Q: What does HSE give for orthorhombic Hf2 Sc9 Zr1 in Immm (ε_[010] = -0.75%, uniaxial)?
A: The calculated E_gap is 0.0 eV.

Task: estimate the HSE result for In3GaP3As in Pm (at 2 GPa).
Answer: calculated E_gap 1.4 eV

Q: What does HSE give for tetragonal In1 N3 Sc2 in I4/mmm?
A: The calculated E_gap is 1.6 eV.

Q: What does GGA-PBEsol give for tetragonal tin dioxide in P4₂/nmc?
A: The calculated E_gap is 0.9 eV.
In the lab, SnO2 (tetragonal, P42/mnm) shows a band gap of 3.6 eV.

Task: estimate the HSE result for hexagonal Au1 Ga1 in P6₃/mmc.
Answer: calculated E_gap 0.0 eV
In the lab, Au1 Ga1 (B31, Pnma) shows a band gap of 0 eV (a metal, no gap).

Task: estimate the HSE result for tetragonal Al3 As4 In1 in I4̄2m.
Answer: calculated E_gap 2.1 eV

Task: estimate the r2SCAN+rVV10 result for rhombohedral Au2 Br6 Ru1 in R3̄ (constrained to the Ag₂RuBr₆ lattice).
Answer: calculated E_gap 0.0 eV

Q: What does HSE give for tetragonal Al2 Fe1 Rh3 in P4/mmm?
A: The calculated E_gap is 0.0 eV.

Q: What does HSE12 give for CaLi2As2 in P-3m1 (on the lattice of CaCu2As2)?
A: The calculated E_gap is 0.0 eV.

Q: What does r²SCAN give for rhombohedral In2 S3 Sb2 Se3 in R3m ((0001)-plane biaxial strain: -2%)?
A: The calculated E_gap is 1.0 eV.

Q: What does vdW-DF3-opt1 give for rhombohedral Ge2 Ir1 Sr1 in R3̄m ((0001)-plane biaxial strain: +2.25%)?
A: The calculated E_gap is 0.0 eV.

Task: estimate the r2SCAN+SOC result for hexagonal dicobalt silicide in P6̄2m.
Answer: calculated E_gap 0.0 eV
In the lab, Co2Si (Pnma) shows a band gap of 0 eV (metallic, no gap).